{"formula": "HfIrCoAl", "sg": "F-43m, no. 216", "case": "(1 1 0) slab, 4.3 Å thick film", "xc": "HSE", "density of states within about 0.2 eV of the Fermi level [states/eV per atom]": 0.318, "spin polarisation near the Fermi level [%]": -8.02, "largest spin moment on one atom [μB]": 1.650}